compound  system  theory  remark  core-level Zn 2p3/2 binding-energy shift (relative to the substrate's own line) [eV]
fluorinated wurtzite ZnO(10-10) slab, 11.9 F per nm²  surface Zn atom (bonded to 2 O and F, and to F of the adsorbate; 2.7 Å below the adsorbate-free surface's top heavy atom) beside reacted WF6 (split into F5W (on O and Zn) and F (on Zn)), coverage = 0.75/nm2  PBEsol ΔSCF on r2SCAN+rVV10 geometries  its lab check passed, but had no case like this; the surface is metastable, as it has a lower form; other products may be lower  0.66